Simulation summary

r2SCAN run on monoclinic Na2Ga2O2SSe (space group Pm, monoclinic) finished: shortest Na–X distance (X in the first shell) = 2.340 Å, maximum first-shell bond length around sodium = 2.380 Å
LDA run on La3Mg2Ga (space group P-3m1) finished: mean atomic volume = 28 Å^3/atom
HSE06+D3(BJ) run on rhombohedral MgVI4 (space group R-3m, rhombohedral), +3.6% uniaxial strain along [11-20] finished: largest local magnetic moment (spin contribution) = 2.821 Bohr magnetons, ΔE vs. the undeformed cell = 6.270 meV/atom, σ (uniaxial, tension positive) = 1.746 GPa
PBEsol run on GaSnSb (space group P-3m1), +1.5% uniaxial strain along [1-100] finished: density of electronic states g(E) within roughly 0.2 eV on either side of the Fermi level = 0.050 states/eV per atom, ΔE vs. the undeformed cell = 1.268 meV/atom, σ (uniaxial, tension positive) = 0.887 GPa
LDA run on ZnPb3O4 (space group Pmm2) finished: mean atomic volume = 18 Å^3/atom
HSE03 run on tetragonal Ir2CuAl (space group P4mm, tetragonal) finished: density of electronic states g(E) within roughly 0.2 eV on either side of the Fermi level = 0.576 states/eV per atom, average Fermi velocity = 4.234 10⁵ m/s
HSE06 run on cubic MgSc2In (space group Fm-3m, cubic) finished: density of electronic states g(E) within roughly 0.2 eV on either side of the Fermi level = 0.537 states/eV per atom, average Fermi velocity = 3.976 10⁵ m/s
TM run on Mo6GeSi (space group Pm-3) finished: ΔEf = -0.3 eV atom⁻¹
r²SCAN+rVV10 run on tetragonal ScTiZn4Al2 (space group P4/mmm, tetragonal) finished: density of electronic states g(E) within roughly 0.2 eV on either side of the Fermi level = 0.424 states/eV per atom, near-EF spin polarization = 27.63 %, largest local magnetic moment (spin contribution) = 0.899 Bohr magnetons
LDA run on TaPd4 (space group I4/m) finished: theoretical band gap Eg = 0.0 eV
PBEsol+DMFT run on Cr2InB2 (space group Cmmm), +1.5% uniaxial strain along [010] finished: largest long-lived d-shell local moment in the paramagnetic state = 0.410 Bohr magnetons, maximum instantaneous local moment of a d shell = 1.966 Bohr magnetons, QP mass enhancement = 1.407
LDA run on tetragonal Nb5Fe (space group P4/mmm, tetragonal), +1.6% biaxial strain in the (001) plane, other dimensions held finished: density of electronic states g(E) within roughly 0.2 eV on either side of the Fermi level = 0.984 states/eV per atom, near-EF spin polarization = 1.82 %, largest local magnetic moment (spin contribution) = 0.699 Bohr magnetons, ΔE vs. the undeformed cell = 11.51 meV/atom, direction-averaged in-plane stress σip (positive for tension) = 6.865 GPa
PBEsol run on Y3GaO6 (space group Cmc21) (remark: without LO-TO splitting) finished: highest Γ-point phonon frequency = 657 1/cm
PBEsol run on NbFeSb half-Heusler (remark: without LO-TO splitting) finished: highest Γ-point phonon frequency = 271 1/cm
HSE06 run on GaAsO4 (space group C2221) finished: theoretical band gap Eg = 5.3 eV
PBEsol run on cubic MgZrCo4 (space group F-43m, cubic) finished: density of electronic states g(E) within roughly 0.2 eV on either side of the Fermi level = 1.253 states/eV per atom, near-EF spin polarization = -48.92 %, largest local magnetic moment (spin contribution) = 0.882 Bohr magnetons
r2SCAN run on orthorhombic IrBiS (space group Pca21, orthorhombic) finished: mean atomic volume = 20 Å^3/atom
PET-MAD-S 1.6+D3(BJ) (machine-learned potential) run on AuI (space group P-3m1) finished: lowest q = 0 optical phonon frequency ν_opt (minus sign if imaginary) = -47.74 1/cm
PBEsol run on LiAg2Si (space group Fm-3m) (remark: without LO-TO splitting) finished: highest Γ-point phonon frequency = 356 1/cm
MS-PBEl run on HP3-SiS2, +1.6% biaxial strain in the (001) plane, other dimensions held finished: ΔE vs. the undeformed cell = 1.576 meV/atom, direction-averaged in-plane stress σip (positive for tension) = 0.760 GPa
PBEsol0 run on rhombohedral HgCN2 (space group R-3m, rhombohedral), on the lattice of CdCN2 finished: theoretical band gap Eg = 2.5 eV
r2SCAN run on CdP4 (space group P21/c) (remark: without LO-TO splitting) finished: highest Γ-point phonon frequency = 479 1/cm
RS-DDH run on monoclinic Mg3ZnSi2O8 (space group Cm, monoclinic), +3% uniaxial strain along [001] finished: theoretical band gap Eg = 6.7 eV
HSEsol run on WPd3 (space group P63/mmc) finished: theoretical band gap Eg = 0.0 eV